{"compound": "KGaHf2O6", "space_group": "Cmcm", "method": "G0W0@r²SCAN", "theoretical G₀W₀ quasiparticle band gap [eV]": 6.33}
{"compound": "K6ZnAs2Te", "space_group": "No. 166", "method": "G0W0@r²SCAN", "theoretical G₀W₀ quasiparticle band gap [eV]": 2.23}
{"compound": "Ge2As2Te5", "space_group": "No. 164", "method": "G0W0@r²SCAN", "theoretical G₀W₀ quasiparticle band gap [eV]": 0.44}
{"compound": "Ca2Y2HfSi3O13", "space_group": "No. 11", "method": "G0W0@r²SCAN", "theoretical G₀W₀ quasiparticle band gap [eV]": 7.93}